r²SCAN run on hafnium gallium carbide (Hf2GaC) (space group P63/mmc) finished: lattice parameter a = 3.279 Å, c lattice constant = 13.92 Å, ρ_calc = 11.24 g/cm3, average distance from each atom to its closest neighbor = 2.432 Å